First-principles data

Crystal, Symmetry, System, Theory, Remark, Result, measured
IF5, Cmc21, -, rev-vdW-DF2, doubtful, mean electron mass 1.32 m_e, -
Ba2CuO2ClBr, I4mm, -, GGA-PBEsol, -, density of states within about 0.2 eV of the Fermi level 0.133 states/eV per atom, -
HfTaNbWSi2, Cm, -, PBEsol+DMFT, -, largest lasting moment of a d shell in the paramagnet 0.036 μB; largest instantaneous moment of a d shell 1.724 μB; mass enhancement of the quasiparticles 1.027, -
Y2Pt2In, P4/mbm, +1.5% (001) biaxial strain, HLE17, doubtful, density of states within about 0.2 eV of the Fermi level 0.541 states/eV per atom, -
PuNTe, P4/nmm, +3% biaxial strain in the (001) plane, r²SCAN, -, calculated band gap 0.00 eV, -
SrCu, R-3m, "biaxially strained by +1.5% in the (0001) plane, cell otherwise fixed", PET-OMat-S (machine-learned potential), -, "energy relative to the unstrained cell 3.080 meV/atom; mean in-plane stress, positive in tension 1.011 GPa", -
CuCr4AlSe8, F-43m, uniaxially strained by +1% along [110], PET-OMat-S (machine-learned potential), -, volume 20.9 Å³/atom, -
Ti2Fe2Rh2GaAl, P-4m2, -, PET-OMat-S+D3(BJ) (machine-learned potential), -, energy of formation -0.75 eV/atom, -
Ba5P2OSe, P4/mmm, -, HSE, -, calculated smallest direct gap 1.296 eV; shear modulus (Hill average) 23.65 GPa; Young's modulus (Hill average) 59.41 GPa; elastic constant C11 84.79 GPa; elastic constant C12 17.75 GPa; elastic constant C13 21.04 GPa, -
Y4PdAu2Zn, R-3m, -, HISS+SOC, -, calculated band gap 0.00 eV, -
Co4Ni3Pd, P2/m, -, EAM (force field), -, shear modulus (Hill average) 62.87 GPa; Young's modulus (Hill average) 168.2 GPa; Poisson's ratio (Hill average) 0.338; longitudinal speed of sound in a polycrystal 5.269 km/s; transverse speed of sound in a polycrystal 2.607 km/s; elastic Debye temperature 384.6 K, -
V4Mo3Rh, P4/mmm, -, GGA-PBEsol, -, density of states within about 0.2 eV of the Fermi level 0.922 states/eV per atom, -
CoRhNi4Zn2C2, I4/mmm, -, rev-vdW-DF2, doubtful: it includes the strain energy of another functional's geometry, energy of formation -0.08 eV/atom, -
AlB4As5, Imm2, -, SCAN, doubtful: it includes the strain energy of another functional's geometry, energy of formation -0.08 eV/atom, -
CaTiCl5, C2/c, -, GGA-PBEsol, -, calculated band gap 0.00 eV, -
BaPd2Ga, Pmmn, -, SevenNet-l3i5 (machine-learned potential), -, lowest optical phonon at the zone centre (negative if imaginary) 41.79 cm⁻¹, -
CdSbTe2Cl, C2/m, -, r2SCAN+D3(BJ)-ATM, -, energy of formation -0.52 eV/atom, -
Heusler TiCo2Al, Fm-3m, uniaxially strained by +1% along [001], EAM (force field), -, "energy relative to the unstrained cell -0.127 meV/atom; uniaxial stress, positive in tension -0.255 GPa", -
AgLuTe2, R-3m, -, vdW-DF-cx, -, calculated band gap 0.66 eV, -
Fe2PtPd4Ni5, Pm, -, GGA-PBEsol, -, shortest distance from Pd to its first shell of neighbours 2.541 Å; longest distance from Pd to its first shell of neighbours 2.787 Å, -
Li2CdSiSe4, I-42m, -, GGA-PBEsol, without LO-TO splitting, top optical phonon 437 cm-1, -
Ag2HgGeS2Se2, Fmm2, -, SevenNet-0 (machine-learned potential), -, volume 25.8 Å³/atom, -
8H-SiC, P63mc, -0.8% biaxial strain in the (11-20) plane, HSE, -, "calculated smallest direct gap 3.866 eV; hole mass (harmonic mean over directions) 0.568 m_e; energy relative to the unstrained cell 2.448 meV/atom; mean in-plane stress, positive in tension -4.752 GPa", "unstrained SiC (6H, P63mc): hole mass = 1 m_e (single overall value); unstrained SiC (cubic, F-43m): smallest direct gap = 6.0 eV (300 K)"
Mg3Al2O6, R3m, -, r²SCAN, -, mean electron mass 0.37 m_e, -